First-principles data

ωB97M-V/SMD//B3LYP-D4 run on the aqueous cleavage of the Si-O bond of Si(OSiH3)F2-OSiH3 (a cluster model of SiO2) by water (helped by H3PO4), 3 further explicit waters, etchant at 1 mol/L, associative path (remark: this method missed its lab check) finished: free energy of the pre-reaction complex with respect to the isolated reactants at 25 °C = 18.8 kJ/mol, free energy of the Si–O bond-forming transition state TS1 relative to the isolated reactants at 25 °C = 47.9 kJ/mol, ΔG for forming the first intermediate, an adduct, from the separate reactants at 25 °C = 43.9 kJ/mol, ΔG of the second intermediate vs. separated reactants (adduct, 25 °C) = 44.7 kJ/mol, ΔG(separated reactants → adduct IM3) at 25 °C = 56.9 kJ/mol, G(product complex) − G(separated reactants) at 25 °C = 37.5 kJ/mol
LC-ωPBE-D3(BJ)/SMD//B3LYP-D4 run on breaking of the Si–C bond in Si(OH)3-CH2CH2SiH3 (model cluster for SiC or SiCO) by aqueous HF, microsolvated by 3 extra waters, 1 mol/L etchant, associative route (remark: this method missed its lab check) finished: free energy of the pre-reaction complex with respect to the isolated reactants at 25 °C = 20.9 kJ/mol, G(TS1) − G(separated reactants) for Si–F bond formation with H transfer at 25 °C = 74.6 kJ/mol, G_rel of the intermediate (adduct, 25 °C, separated reactants as reference) = 72.4 kJ/mol, G(TS2) − ΣG(isolated reactants) for Si–C breaking with 2 H transfers at 25 °C = 166.9 kJ/mol, G(product complex) − G(separated reactants) at 25 °C = -91.1 kJ/mol
ωB97M-V/C-PCM//B3LYP-D4 run on Si–H bond-breaking reaction of the model silicon cluster SiH(SiH3)2-H with H2F3⁻ in water, microsolvated by 3 extra waters, 1 mol/L etchant, associative route (remark: this method missed its lab check) finished: free energy of the pre-reaction complex with respect to the isolated reactants at 25 °C = 35.1 kJ/mol, free energy of activation from the separated reactants to the first transition state at 25 °C (Si–F bond formation with 2 hydrogen transfers) = 79.7 kJ/mol, G_rel of the intermediate (adduct, 25 °C, separated reactants as reference) = 74.7 kJ/mol, Gibbs free energy of TS2 (Si–H cleavage and 2 H transfers) relative to the separated reactants at 25 °C = 90.2 kJ/mol, G(product complex) − G(separated reactants) at 25 °C = -33.0 kJ/mol
ωB97M-V/C-PCM//B3LYP-D4 run on Ge–O bond cleavage in GeF3-OSiH3 (a cluster model of SiGe oxide) by HF and H3O⁺ in aqueous solution, 3 extra explicit H2O, [preassociated etchant] = 1 M, associative mechanism (remark: this method missed its lab check) finished: free energy of the pre-reaction complex with respect to the isolated reactants at 25 °C = 54.8 kJ/mol, ΔG for forming the first intermediate, an adduct, from the separate reactants at 25 °C = 23.5 kJ/mol, relative Gibbs energy of TS2 (Ge-O formation and H transfer, 25 °C, separated reactants = 0) = 23.0 kJ/mol, ΔG of the second intermediate vs. separated reactants (adduct, 25 °C) = 1.9 kJ/mol, ΔG(separated reactants → adduct IM3) at 25 °C = -6.5 kJ/mol, G(product complex) − G(separated reactants) at 25 °C = 12.8 kJ/mol
ωB97M-V/C-PCM//B3LYP-D4 run on aqueous cleavage of the Si-O bond of SiH-O at a corner of the cage Si4O6, whose other corners bear H (a cluster model of hydrogen silsesquioxane) by water (helped by H3PO4), microsolvated by 3 extra waters, 1 mol/L etchant, associative route (remark: this method missed its lab check) finished: free energy of the pre-reaction complex with respect to the isolated reactants at 25 °C = 30.8 kJ/mol, free energy of the Si–O bond-forming transition state TS1 relative to the isolated reactants at 25 °C = 38.4 kJ/mol, ΔG for forming the first intermediate, an adduct, from the separate reactants at 25 °C = 28.0 kJ/mol, ΔG(separated reactants → transition state 2) for forming the Si–O bond at 25 °C = 63.2 kJ/mol, ΔG of the second intermediate vs. separated reactants (adduct, 25 °C) = 56.9 kJ/mol, Gibbs free energy of TS3 (Si-O bond cleavage) relative to the separated reactants at 25 °C = 58.1 kJ/mol
r²SCAN-D4/SMD//B3LYP-D4 run on wet chemical oxidation of the Ge-Si bond in SiGe (cluster model Ge(OH)3-SiH3) by HO2⁻ in water, microsolvated by 3 additional H2O, c(etchant) = 1 mol/L, oxidation in multiple steps (remark: this method missed its lab check) finished: free energy of the pre-reaction complex with respect to the isolated reactants at 25 °C = -8.3 kJ/mol, free energy of the Si–O bond-forming transition state TS1 relative to the isolated reactants at 25 °C = 9.2 kJ/mol, relative Gibbs free energy of Int1 (bond unbroken, 25 °C, separated reactants = 0) = -6.7 kJ/mol, ΔG_TS2 relative to the free reactants (Ge-Si breaking, T = 25 °C) = 0.4 kJ/mol, G(INT2) − G(separated reactants) at 25 °C (bond cleaved, no new bond in its place) = -50.1 kJ/mol, ΔG(TS3) vs. separated reactants (Si–O formation, H transfer, 25 °C) = -21.4 kJ/mol
PBE0-D3(BJ)/SMD//B3LYP-D4 run on aqueous oxidation of the Si-Si bond of SiF-Si at a corner of a ten-atom cage cut from silicon and capped with H, as on a (111) face (a cluster model of silicon) by H2O2, microsolvated by 3 additional H2O, c(etchant) = 1 mol/L, oxidation in multiple steps (remark: this method missed its lab check) finished: free energy of the pre-reaction complex with respect to the isolated reactants at 25 °C = 27.7 kJ/mol, G_rel of the intermediate (adduct, 25 °C, separated reactants as reference) = 70.7 kJ/mol, Gibbs energy at 25 °C of the 2nd TS (forming bond Si–O, breaking bonds Si–Si and O–O, 2 hydrogen transfers) minus that of the separated reactants = 74.0 kJ/mol, G(product complex) − G(separated reactants) at 25 °C = -452.2 kJ/mol
ωB97M-V/SMD//B3LYP-D4 run on the aqueous oxidation of the Si-Si bond of Si(AsH2)(SiH3)(OH)-SiH3 (a cluster model of silicon with arsenic) by HO2⁻, 3 further explicit waters, etchant at 1 mol/L, multistep oxidation (remark: this method missed its lab check) finished: free energy of the pre-reaction complex with respect to the isolated reactants at 25 °C = -11.9 kJ/mol, free energy of the Si–O bond-forming transition state TS1 relative to the isolated reactants at 25 °C = 19.0 kJ/mol, G_rel of the intermediate (adduct, 25 °C, separated reactants as reference) = -7.0 kJ/mol, G(TS2) − G(separated reactants) for Si–O bond making, Si–Si and O–O bond breaking and H transfer at 25 °C = 17.7 kJ/mol, G(product complex) − G(separated reactants) at 25 °C = -538.2 kJ/mol
r²SCAN-D4/SMD//B3LYP-D4 run on the aqueous cleavage of the Si-C bond of Si(OH)3-CH2OH (a cluster model of a low-k film, as made or after a plasma) by OH⁻, 3 further explicit waters, etchant at 1 mol/L, associative path (remark: this method missed its lab check) finished: free energy of the pre-reaction complex with respect to the isolated reactants at 25 °C = -16.4 kJ/mol, free energy of the Si–O bond-forming transition state TS1 relative to the isolated reactants at 25 °C = 32.1 kJ/mol, G_rel of the intermediate (adduct, 25 °C, separated reactants as reference) = 6.4 kJ/mol, relative free energy of TS2 at 25 °C (Si-C cleavage and H transfer, separated reactants taken as zero) = 100.6 kJ/mol, G(product complex) − G(separated reactants) at 25 °C = -132.9 kJ/mol
PBE0-D3(BJ)/SMD//B3LYP-D4 run on the aqueous cleavage of the Si-O bond of SiF3-OSi(NH2)3 (a cluster model of silicon oxynitride) by OH⁻, 3 further explicit waters, etchant at 1 mol/L, associative path (remark: this method missed its lab check) finished: free energy of the pre-reaction complex with respect to the isolated reactants at 25 °C = 32.5 kJ/mol, ΔG for forming the first intermediate, an adduct, from the separate reactants at 25 °C = 12.6 kJ/mol, ΔG of the second intermediate vs. separated reactants (adduct, 25 °C) = -65.9 kJ/mol, ΔG(separated reactants → adduct IM3) at 25 °C = -24.9 kJ/mol, Gibbs free energy of the fourth intermediate (adduct) relative to the separated reactants at 25 °C = -33.4 kJ/mol, Gibbs free energy of the fifth transition state (Si–O bond cleavage) relative to the separated reactants at 25 °C = -3.1 kJ/mol
ωB97M-V/C-PCM//B3LYP-D4 run on acid hydrolysis of the Si–N bond in the silicon nitride cluster model Si(NH2)2(OH)-NHSiH3 by H3O⁺ in aqueous solution, no further explicit waters, etchant at 1 mol/L, associative path (remark: this method missed its lab check; with so few waters the separated reactants lie too high, so the etchant seems too reactive) finished: free energy of the pre-reaction complex with respect to the isolated reactants at 25 °C = -109.3 kJ/mol, G(TS1) − G(separated reactants) for Si–O bond formation with H transfer at 25 °C = -39.7 kJ/mol, ΔG for forming the first intermediate, an adduct, from the separate reactants at 25 °C = -156.3 kJ/mol, ΔG of TS2 vs. separated reactants (H transfer, 25 °C) = -36.7 kJ/mol, ΔG of the second intermediate vs. separated reactants (adduct, 25 °C) = -137.7 kJ/mol, Gibbs free energy of TS3 (Si-N bond cleavage) relative to the separated reactants at 25 °C = -118.2 kJ/mol
PBE0-D3(BJ)/SMD//B3LYP-D4 run on hydrolytic cleavage of the Ge–O bond in a Ge(OH)3-OSi(OH)3 cluster representing the oxide of SiGe in water, 3 additional explicit water molecules, pure water, associative mechanism (remark: this method missed its lab check) finished: free energy of the pre-reaction complex with respect to the isolated reactants at 25 °C = -0.8 kJ/mol, ΔG for forming the first intermediate, an adduct, from the separate reactants at 25 °C = 19.7 kJ/mol, ΔG of the second intermediate vs. separated reactants (adduct, 25 °C) = 44.4 kJ/mol, ΔG(separated reactants → adduct IM3) at 25 °C = 38.0 kJ/mol, G(product complex) − G(separated reactants) at 25 °C = 5.9 kJ/mol
ωB97M-V/C-PCM//B3LYP-D4 run on aqueous cleavage of the Si-O bond of Si(OSi(OH)3)2F-OSi(OH)3 (a cluster model of SiO2) by F⁻, microsolvated by 3 extra waters, 1 mol/L etchant, associative route (remark: this method missed its lab check) finished: free energy of the pre-reaction complex with respect to the isolated reactants at 25 °C = -22.9 kJ/mol, G_rel of the intermediate (adduct, 25 °C, separated reactants as reference) = 7.6 kJ/mol, ΔG_TS2 relative to the free reactants (Si-O breaking, T = 25 °C) = 49.5 kJ/mol, G(product complex) − G(separated reactants) at 25 °C = 11.6 kJ/mol
ωB97M-V/SMD//B3LYP-D4 run on aqueous oxidation of the Si-H bond of Si(SiH3)2F-H (a cluster model of silicon) by H2O2 with HF, 3 additional explicit water molecules, 1 M preassociated etchant, single-step oxidation (remark: this method missed its lab check) finished: free energy of the pre-reaction complex with respect to the isolated reactants at 25 °C = 20.0 kJ/mol, ΔG(separated reactants → TS) at 25 °C with Si–O/H–O forming, Si–H/O–O breaking and 4 H transferring = 103.2 kJ/mol, G(product complex) − G(separated reactants) at 25 °C = -423.8 kJ/mol
ωB97M-V/C-PCM//B3LYP-D4 run on the aqueous cleavage of the Hf-O bond of Hf(OH)3-OHf(OH)3 (a cluster model of HfO2) by Cl⁻, 3 further explicit waters, etchant at 1 mol/L, a path on which the metal first binds the new group (remark: this method missed its lab check; includes the metal's uptake of water; the metal may hold too few waters; forms with a further bridge, which can be much lower, were left out) finished: free energy of the pre-reaction complex with respect to the isolated reactants at 25 °C = -129.2 kJ/mol, free energy of the Hf–Cl bond-forming transition state TS1 relative to the isolated reactants at 25 °C = -108.2 kJ/mol, relative Gibbs energy ΔG of the intermediate (bond uncleaved, incoming non-water group bound to the metal, 25 °C, separated reactants as zero) = -156.2 kJ/mol, ΔG_TS2 relative to the free reactants (Hf-O breaking, T = 25 °C) = -84.0 kJ/mol, G(product complex) − G(separated reactants) at 25 °C = -98.1 kJ/mol
ωB97M-V/C-PCM//B3LYP-D4 run on aqueous cleavage of the Si-O bond of Si(CH3)3-OSiH3 (a cluster model of a low-k organosilicate) by water (helped by F⁻), microsolvated by 3 additional H2O, c(etchant) = 1 mol/L, direct path without an adduct (remark: this method missed its lab check) finished: free energy of the pre-reaction complex with respect to the isolated reactants at 25 °C = 39.3 kJ/mol, Gibbs energy of the transition state relative to the separated reactants (Si-O forms, Si-O breaks and H transfer, 25 °C) = 112.7 kJ/mol, G(product complex) − G(separated reactants) at 25 °C = 35.7 kJ/mol
PBE0-D3(BJ)/SMD//B3LYP-D4 run on wet-etch step in which aqueous F⁻ breaks the Ge-Si bond of the SiGe cluster model Ge(GeH3)(SiH3)(OH)-SiH3, microsolvated by 3 additional H2O, c(etchant) = 1 mol/L, direct path without an adduct (remark: this method missed its lab check) finished: free energy of the pre-reaction complex with respect to the isolated reactants at 25 °C = 24.1 kJ/mol, Gibbs free energy of the intermediate (bond cleaved, new group on the central atom) relative to the separated reactants at 25 °C = 139.3 kJ/mol, ΔG of TS2 vs. separated reactants (H transfer, 25 °C) = 137.8 kJ/mol, G(product complex) − G(separated reactants) at 25 °C = 55.4 kJ/mol
ωB97M-V/SMD//B3LYP-D4 run on Si–O bond-breaking reaction of the SiO2 model cluster Si(OSiH3)2F-OSiH3 with HF and AcOH in water, 3 extra explicit H2O, [preassociated etchant] = 1 M, associative mechanism (remark: this method missed its lab check) finished: free energy of the pre-reaction complex with respect to the isolated reactants at 25 °C = 35.5 kJ/mol, free energy of the Si–F bond-forming transition state TS1 relative to the isolated reactants at 25 °C = 44.0 kJ/mol, ΔG for forming the first intermediate, an adduct, from the separate reactants at 25 °C = 28.2 kJ/mol, ΔG of the second intermediate vs. separated reactants (adduct, 25 °C) = 40.5 kJ/mol, G(product complex) − G(separated reactants) at 25 °C = 30.5 kJ/mol
r²SCAN-D4/SMD//B3LYP-D4 run on the aqueous cleavage of the Si-N bond of Si(OH)2-NH in the ring Si(OH)2NH(SiH2NH) (a cluster model of silicon nitride) by acid hydrolysis with H3O⁺, 3 further explicit waters, etchant at 1 mol/L, associative path (remark: this method missed its lab check) finished: free energy of the pre-reaction complex with respect to the isolated reactants at 25 °C = -3.2 kJ/mol, free energy of the Si–O bond-forming transition state TS1 relative to the isolated reactants at 25 °C = 8.0 kJ/mol, ΔG for forming the first intermediate, an adduct, from the separate reactants at 25 °C = -34.3 kJ/mol, ΔG of the second intermediate vs. separated reactants (adduct, 25 °C) = -31.9 kJ/mol, G(product complex) − G(separated reactants) at 25 °C = -114.8 kJ/mol
ωB97M-V/C-PCM//B3LYP-D4 run on Si-Si cleavage reaction between F⁻(aq) and the Si(OH)3-SiH3 cluster model of silicon, microsolvated by 3 extra waters, 1 mol/L etchant, associative route (remark: this method missed its lab check) finished: free energy of the pre-reaction complex with respect to the isolated reactants at 25 °C = 4.3 kJ/mol, free energy of the Si–F bond-forming transition state TS1 relative to the isolated reactants at 25 °C = 35.3 kJ/mol, ΔG for forming the first intermediate, an adduct, from the separate reactants at 25 °C = 19.3 kJ/mol, ΔG(TS2, Si–Si cleavage) vs. separated reactants at 25 °C = 39.3 kJ/mol, Gibbs energy of the 2nd intermediate with respect to the infinitely separated reactants at 25 °C (bond ruptured, new group attached to the centre) = 8.3 kJ/mol, ΔG(TS3, H transfer) vs. separated reactants at 25 °C = 12.8 kJ/mol
ωB97M-V/SMD//B3LYP-D4 run on aqueous oxidation of the Si-C bond of Si(OH)3-CH2SiH3 (a cluster model of SiC or SiCO) by H2O2 with F⁻, 3 extra explicit H2O, preassociated etchant at 1 mol/L, multistep oxidation (remark: this method missed its lab check) finished: free energy of the pre-reaction complex with respect to the isolated reactants at 25 °C = 4.2 kJ/mol, G_rel of the intermediate (adduct, 25 °C, separated reactants as reference) = 65.5 kJ/mol, Gibbs energy of the second transition state relative to the separated reactants (C-O forms, Si-C breaks, O-O breaks and H transfer, 25 °C) = 156.6 kJ/mol, G(product complex) − G(separated reactants) at 25 °C = -305.4 kJ/mol
r²SCAN-D4/SMD//B3LYP-D4 run on OH⁻-induced splitting of the Al–O bond in a water-solvated aluminum silicate cluster (Al(OH)2(H2O)-OSi(OH)3), 3 further explicit waters, etchant at 1 mol/L (remark: this method missed its lab check; includes the metal's uptake of water; the metal may hold too few waters; forms with a further bridge, which can be much lower, were left out) finished: free energy of the pre-reaction complex with respect to the isolated reactants at 25 °C = -79.9 kJ/mol, G(product complex) − G(separated reactants) at 25 °C = -64.5 kJ/mol
LC-ωPBE-D3(BJ)/SMD//B3LYP-D4 run on breaking of the Si–C bond in SiF3-CH2SiH3 (model cluster for SiC or SiCO) by aqueous HF, microsolvated by 3 extra waters, 1 mol/L etchant, associative route (remark: this method missed its lab check) finished: free energy of the pre-reaction complex with respect to the isolated reactants at 25 °C = 31.2 kJ/mol, G(TS1) − G(separated reactants) for Si–F bond formation with H transfer at 25 °C = 41.3 kJ/mol, G_rel of the intermediate (adduct, 25 °C, separated reactants as reference) = 15.5 kJ/mol, Gibbs energy of the second transition state relative to the separated reactants (Si-O forms, Si-C breaks and 2 H transfers, 25 °C) = 141.4 kJ/mol, G(product complex) − G(separated reactants) at 25 °C = -60.1 kJ/mol
LC-ωPBE-D3(BJ)/SMD//B3LYP-D4 run on breaking of the germanium-germanium bond in Ge(GeH3)F2-GeH3 (a molecular model of germanium) by the OH⁻ ion in water, microsolvated by 3 extra waters, 1 mol/L etchant, associative route (remark: this method missed its lab check) finished: free energy of the pre-reaction complex with respect to the isolated reactants at 25 °C = 41.7 kJ/mol, ΔG for forming the first intermediate, an adduct, from the separate reactants at 25 °C = -37.9 kJ/mol, Gibbs energy of the 2nd intermediate with respect to the infinitely separated reactants at 25 °C (bond ruptured, new group attached to the centre) = 68.8 kJ/mol, ΔG(TS3, H transfer) vs. separated reactants at 25 °C = 74.4 kJ/mol, G(product complex) − G(separated reactants) at 25 °C = -51.7 kJ/mol
r²SCAN-D4/SMD//B3LYP-D4 run on aqueous-phase scission of the silicon–oxygen bond in Si(OSiH3)(OH)2-OSiH3 (a molecular model for SiO2) by HF, microsolvated by 6 extra waters, 1 mol/L etchant, associative route (remark: this method missed its lab check) finished: free energy of the pre-reaction complex with respect to the isolated reactants at 25 °C = 10.3 kJ/mol, free energy of the Si–F bond-forming transition state TS1 relative to the isolated reactants at 25 °C = 52.1 kJ/mol, ΔG for forming the first intermediate, an adduct, from the separate reactants at 25 °C = 32.6 kJ/mol, free energy of the second transition state (2 hydrogen transfers) with respect to the isolated reactants at 25 °C = 33.6 kJ/mol, ΔG of the second intermediate vs. separated reactants (adduct, 25 °C) = 37.0 kJ/mol, G(product complex) − G(separated reactants) at 25 °C = 13.2 kJ/mol
LC-ωPBE-D3(BJ)/SMD//B3LYP-D4 run on NH3-facilitated water attack on cluster-modeled SiO2 (Si(OH)2F-OSiH3) with Si-O bond rupture in an aqueous medium, microsolvated by 3 extra waters, 1 mol/L etchant, associative route (remark: this method missed its lab check) finished: free energy of the pre-reaction complex with respect to the isolated reactants at 25 °C = 9.5 kJ/mol, G(TS1) − G(separated reactants) for Si–O bond formation with H transfer at 25 °C = 42.1 kJ/mol, G_rel of the intermediate (adduct, 25 °C, separated reactants as reference) = 5.1 kJ/mol, ΔG_TS2 relative to the free reactants (Si-O breaking, T = 25 °C) = 45.6 kJ/mol, G(product complex) − G(separated reactants) at 25 °C = 14.9 kJ/mol
ωB97M-V/C-PCM//B3LYP-D4 run on oxidation of the Ge–H bond in the germanium cluster model Ge(GeH3)F2-H by HO2⁻ in water, microsolvated by 3 additional H2O, c(etchant) = 1 mol/L, oxidation in multiple steps (remark: this method missed its lab check) finished: free energy of the pre-reaction complex with respect to the isolated reactants at 25 °C = 5.8 kJ/mol, G_rel of the intermediate (adduct, 25 °C, separated reactants as reference) = -40.7 kJ/mol, G(product complex) − G(separated reactants) at 25 °C = -442.5 kJ/mol
LC-ωPBE-D3(BJ)/SMD//B3LYP-D4 run on the aqueous cleavage of the Si-O bond of Si(OSiH3)2F-OSiH3 (a cluster model of SiO2) by water, 3 further explicit waters, in pure water, associative path (remark: this method missed its lab check) finished: free energy of the pre-reaction complex with respect to the isolated reactants at 25 °C = 21.7 kJ/mol, free energy of the Si–O bond-forming transition state TS1 relative to the isolated reactants at 25 °C = 48.7 kJ/mol, ΔG for forming the first intermediate, an adduct, from the separate reactants at 25 °C = 39.0 kJ/mol, free energy of the second transition state (2 hydrogen transfers) with respect to the isolated reactants at 25 °C = 61.6 kJ/mol, ΔG of the second intermediate vs. separated reactants (adduct, 25 °C) = 59.6 kJ/mol, ΔG(separated reactants → adduct IM3) at 25 °C = 49.6 kJ/mol
LC-ωPBE-D3(BJ)/SMD//B3LYP-D4 run on aqueous cleavage of the Sn-O bond of Sn(CH3)(OH)2-OSn(OH)2CH3 (a cluster model of a tin-oxo resist) by HF2⁻, 3 additional explicit water molecules, 1 M etchant, pathway in which the metal first binds the incoming group (remark: this method missed its lab check; includes the metal's uptake of water; the metal may hold too few waters; forms with a further bridge, which can be much lower, were left out) finished: free energy of the pre-reaction complex with respect to the isolated reactants at 25 °C = 13.3 kJ/mol, free-energy difference at 25 °C (first intermediate, with the bond intact and a non-water entering group attached to the metal, minus separated reactants) = -21.3 kJ/mol, ΔG(separated reactants → transition state 2) for forming the Sn–F bond at 25 °C = 2.0 kJ/mol, second-intermediate free energy referenced to the free reactants (bond not yet broken, entering group other than water bonded to the metal, 25 °C) = -43.4 kJ/mol, relative free energy of TS3 (2 H transfers, 25 °C, isolated reactants = 0) = -17.9 kJ/mol, IM3 free energy (ΔG) measured from the separate reactants at 25 °C with a new group other than water attached to the metal before bond cleavage = -44.0 kJ/mol
ωB97M-V/C-PCM//B3LYP-D4 run on Si–Ge bond-breaking step for Si(OSiH3)3-GeH3 + HF2⁻ in aqueous solution (cluster model of the SiGe underlying the native oxide), microsolvated by 3 extra waters, 1 mol/L etchant, associative route (remark: this method missed its lab check) finished: free energy of the pre-reaction complex with respect to the isolated reactants at 25 °C = 43.2 kJ/mol, free energy of the Si–F bond-forming transition state TS1 relative to the isolated reactants at 25 °C = 45.3 kJ/mol, ΔG for forming the first intermediate, an adduct, from the separate reactants at 25 °C = 31.6 kJ/mol, ΔG_TS2 relative to the free reactants (Si-Ge breaking, T = 25 °C) = 63.5 kJ/mol, Gibbs energy of the 2nd intermediate with respect to the infinitely separated reactants at 25 °C (bond ruptured, new group attached to the centre) = 25.2 kJ/mol, relative free energy of TS3 (2 H transfers, 25 °C, isolated reactants = 0) = 34.8 kJ/mol
ωB97M-V/C-PCM//B3LYP-D4 run on aqueous cleavage of the Si-O bond of Si(CH(CH3)2)(OH)2-OSiH3 (a cluster model of a low-k film or a silane's monolayer) by HF, microsolvated by 3 extra waters, 1 mol/L etchant, associative route (remark: this method missed its lab check) finished: free energy of the pre-reaction complex with respect to the isolated reactants at 25 °C = 24.0 kJ/mol, G(TS1) − G(separated reactants) for Si–F bond formation with H transfer at 25 °C = 73.5 kJ/mol, ΔG for forming the first intermediate, an adduct, from the separate reactants at 25 °C = 72.3 kJ/mol, ΔG of the second intermediate vs. separated reactants (adduct, 25 °C) = 45.8 kJ/mol, Gibbs free energy of TS3 (Si-O bond cleavage) relative to the separated reactants at 25 °C = 45.5 kJ/mol, G(product complex) − G(separated reactants) at 25 °C = 10.5 kJ/mol
ωB97M-V/SMD//B3LYP-D4 run on Si-N bond breaking by H2O in the water-solvated Si(OH)3-NHCH3 cluster model of SiCN, 3 additional explicit water molecules, pure water, associative mechanism (remark: this method missed its lab check) finished: free energy of the pre-reaction complex with respect to the isolated reactants at 25 °C = 10.5 kJ/mol, ΔG for forming the first intermediate, an adduct, from the separate reactants at 25 °C = 51.7 kJ/mol, ΔG of the second intermediate vs. separated reactants (adduct, 25 °C) = -13.1 kJ/mol, Gibbs free energy of TS3 (Si-N bond cleavage) relative to the separated reactants at 25 °C = -2.1 kJ/mol, G(product complex) − G(separated reactants) at 25 °C = -35.6 kJ/mol